Task: estimate the DFT-r2SCAN result for Ti$_5$In$_3$ (space group Cmmm) (same cell size and shape as Ti$_5$Mg$_3$).
Answer: elastic Debye temperature θ$_D$ 367.3 K

Q: What does DFT-HSE06 give for Fr$_2$PtH$_4$ (space group I4/mmm)?
A: The elastic Debye temperature θ$_D$ is 101.3 K.

Q: What does DFT-PBEsol give for In$_5$Ga$_3$Bi$_8$ (space group C2/m)?
A: The elastic Debye temperature θ$_D$ is 134.4 K.

Task: estimate the DFT-r2SCAN result for V2Al (space group I4/mmm).
Answer: elastic Debye temperature θ$_D$ 601.4 K

Q: What does DFT-r2SCAN give for LaRuGeSi (space group P2$_1$/m)?
A: The elastic Debye temperature θ$_D$ is 355.1 K.

Task: estimate the DFT-PBEsol result for ScRhPb (space group Pnma).
Answer: elastic Debye temperature θ$_D$ 193.4 K

Task: estimate the DFT-PBEsol result for InGa3N4 (space group R3m).
Answer: elastic Debye temperature θ$_D$ 524.2 K

Q: What does DFT-PBEsol give for Pd5Sn (space group Pmmn)?
A: The elastic Debye temperature θ$_D$ is 287.6 K.

Task: estimate the DFT-PBEsol result for Ta$_2$IrNi$_8$ (space group C2/m).
Answer: elastic Debye temperature θ$_D$ 396.5 K

Q: What does DFT-r2SCAN give for Fe$_2$AlSi (space group P4/mmm)?
A: The elastic Debye temperature θ$_D$ is 717.1 K.

Task: estimate the DFT-PBEsol result for Sc$_2$ZrIn (space group P4/mmm).
Answer: elastic Debye temperature θ$_D$ 332.5 K

Q: What does DFT-PBEsol give for ZnSbP (space group R3m)?
A: The elastic Debye temperature θ$_D$ is 263.7 K.